DFT results

* dissociation of adsorbed CH3CH(CH3)OH into adsorbed CH3CH(CH3)O and H on O-precovered Ru(0001) (9.8 O atoms per nm²), in-plane cell area 1.02 nm²: harmonic transition-state theory on optB88-vdW//rev-vdW-DF2 (remark: the same calculation in rev-vdW-DF2 missed its lab check on clean surfaces' barriers; any barrier to entering the layer is left out; may be too fast, as any rise to the separated fragments isn't counted) log10 of the reaction probability per collision from the gas (300 °C, if the layer doesn't block it) -2.9
* amorphous Ga-Zn-O with Ga:Zn = 5:1, Ga atom (bonded to 5 O; to 4 O without the defect; 2.36 Å from the defect) at interstitial H (charge -1; as a hydroxyl; nearest metals Ga at 2.4 Å, Ga at 2.5 Å, Ga at 2.5 Å, Ga at 2.6 Å and Zn at 2.6 Å): HSE06 on r2SCAN geometries (remark: such values missed their lab check; a learned potential made the glass; metals trap two of the electrons; includes a lasting rearrangement of the glass) quadrupole coupling C_Q of ⁷¹Ga -23.1 MHz
* bare w-ZnO(10-10), C atom (in C4H10N; bonded to 3 H and C; one of 2 alike) of the adsorbed product of the step SiH2(NEt2)2 → SiH2(NEt2)* + NEt2*, θ = 0.75 nm⁻²: r2SCAN ΔSCF on r2SCAN+rVV10 geometries (remark: not checked against measurements; the product may have lower forms) core-level C 1s binding-energy shift (relative to C bonded to 3 H and C in gaseous SiH2(NEt2)2) -0.40 eV, initial-state part of the C 1s shift (relative to C bonded to 3 H and C in gaseous SiH2(NEt2)2) 0.70 eV, final-state (screening) part of the C 1s shift (relative to C bonded to 3 H and C in gaseous SiH2(NEt2)2) -1.10 eV
* rock salt AlN with Be on 25% of the cation sites and Hf on 25% of the cation sites, stress-free, one quasi-random Al24Be12Hf12N48 cell: r2SCAN+rVV10 mean Bader charge of Al 2.53 e, mean Bader charge of Hf 2.42 e, mean Bader charge of Be 1.73 e, mean Bader charge of N -2.30 e
* wurtzite GaN, Ga-site Ca adjacent to Ga-site Mg, charge -1, spin 1/2, about Cs symmetry, nucleus: Mg with 4 N at 2.01 to 2.09 Å, part of the defect, 2.09 Å from the atom with the most spin: hybrid DFT (HSE06) (remark: the isotropic part lacks core polarization) isotropic ²⁵Mg hyperfine coupling a 3.50 MHz, axial ²⁵Mg hyperfine coupling b (A∥ = a + 2b) -0.37 MHz
* zircon-type HfSiO4, Hf-site La adjacent to Si-site P, charge -1, spin 1/2, about C1 symmetry, nucleus: Hf with 8 O at 2.11 to 2.27 Å, 3.68 Å from the atom with the most spin: hybrid DFT (HSE06) (remark: this charge is never the stable one; the isotropic part lacks core polarization) isotropic ¹⁷⁷Hf hyperfine coupling a 6.70 MHz, axial ¹⁷⁷Hf hyperfine coupling b (A∥ = a + 2b) 0.52 MHz
* clean In0.5Ga0.5As(110), etch step *Ga + *AsH2 + HF(g) → *Ga-F + AsH3(g) (HF turning AsH2 into AsH3, with its F going to Ga; once the site has reacted with 2 HF), simulation cell of 1.46 nm²: r2SCAN+rVV10 (remark: the alloy is an ordered stand-in) zero-point correction to the adsorption energy before reaction 0.08 eV, zero-point correction to the reaction energy (from the separated reactants to the separated products) -0.05 eV
* IrCl(CO)3* → IrCl(CO)2* + CO* step on a mixed Al/Ir-terminated IrAl(110) slab carrying 2.0 co-adsorbed CH3CH(CH2)CH3 per nm², in-plane cell area 1.02 nm²: rev-vdW-DF2 (remark: this method missed its lab check on clean surfaces' barriers; further bonds break past the saddle) energy of the transition state relative to the gas-phase reactant -3.15 eV
* aqueous conversion of [Ru(C2H8N2)3]³⁺ (octahedral, doublet, ligand bound by 6 amine N) to [Ru(C2H8N2)2(C2H9N2)(OH)]³⁺ (octahedral, doublet, ligand bound by 5 amine N, protonated at amine N), balanced by liquid water; ligand, in any protonation state: ethylenediamine: LC-ωPBE-D3(BJ)/SMD//B3LYP-D4 with no outer waters (remark: not checked against measurements) standard Gibbs energy change at 25 °C 36.2 kJ/mol
* anatase TiO2 in I41/amd, Ni on Ti's site, charge -2, spin 1, about D2d symmetry, nucleus: Ni with 6 O at 2.01 to 2.09 Å, part of the defect and with the most spin: PBEsol on HSE06 geometries net spin on the atom (in its Voronoi cell) 1.530 electrons
* amorphous In-Zn-O with In:Zn = 1:5, In atom (neighbours O at 2.13, 2.14, 2.17, 2.18, 2.19 and 2.23 Å; nearest metal Zn at 2.87 Å), quenched structure 3, no defects: LAK ΔSCF on r2SCAN geometries (remark: not checked against measurements; a learned potential made the glass) core-level In 3d binding-energy shift (relative to its element's mean in the defect-free film) -0.52 eV
* Li at the Σ5 (310)[001] symmetric tilt grain boundary in bcc Mo, substituting for Mo 2.1 Å from the boundary plane, one solute atom per 0.78 nm²: DFT (r2SCAN) (remark: this method missed its lab check) segregation energy from a substitutional site in bulk Mo (negative if bound) -0.14 eV